Computed values

orthorhombic Y3Ag3Ga8 (space group No. 71), (011)-oriented surface, Ga-terminated, with Ga and Y beneath / DFT-r2SCAN / work function Φ 4.11 eV